Crystal, Space group, System, Method, Remark, Migration barrier for diffusion within the (001) plane (without zero-point energy) [eV], Migration barrier for diffusion within the (001) plane (with zero-point energy from r2SCAN) [eV]
niobium diboride, #191, diffusion of interstitial oxygen, r2SCAN+rVV10 on rescaled r2SCAN geometries, "not checked against measurements; the real crystal is probably full of vacancies, unlike this ideal one", 0.94, 0.90
Ni2Al3, #164, diffusion of interstitial nitrogen, RPBE on rescaled r2SCAN geometries, "not checked against measurements; the lowest interstitial has a host atom off its site, which may take a high barrier to reach; in the undisturbed crystal it would dissolve less, bind to vacancies more strongly and perhaps move faster; the barrier within one plane is at rougher settings; one hop wasn't confirmed by a DFT saddle, so a barrier may be higher; reaching this path from the most stable site may cost more", 0.60, 0.58